DFT results

Calculations on the MgAg2(001) surface in Immm, #71 (4.4 Å thin film) with PBE+SOC (remark: doubtful: it includes the strain energy of another functional's geometry) yield an E_surf of 1.1 J/m^2.
Calculations on the iron platinum(11-20) surface in R-3m, #166 (8.1 Å thin film) with SevenNet-l3i5 (machine-learned potential) yield an E_surf of 1.8 J/m^2.
With rVV10, we obtain for the stannous sulfide(010) surface in Pnma, #62 (6.0 Å thin film) (remark: doubtful: it includes the strain energy of another functional's geometry) an E_surf of 0.6 J/m^2.
With GGA-PBEsol, we obtain for the α-sodium vanadium trioxide(001) surface (11.1 Å thin film) an E_surf of 0.5 J/m^2.
Calculations on the Mg3RuC4(100) surface in Immm, #71 (6.8 Å thin film) with PET-OMat-S (machine-learned potential) yield an E_surf of 1.1 J/m^2.
Calculations on the AlBN2(11-20) surface in P3m1, #156 (8.6 Å thin film) with LDA (remark: doubtful: it includes the strain energy of another functional's geometry) yield an E_surf of 1.2 J/m^2.
With PBE+D3(BJ), we obtain for the (11-20) surface of Ga2AlBAs4 in P3m1 (5.8 Å film) (remark: doubtful: it includes the strain energy of another functional's geometry) an E_surf of 0.7 J/m^2.
Calculations on the 4H-metallic silver(0001) surface in P6_3/mmc, #194 (12.1 Å thin film) with GGA-PBE yield an E_surf of 0.7 J/m^2. Measurements on Ag (Fm-3m) find a mean surface energy of 1.1 J/m² (at the melting point).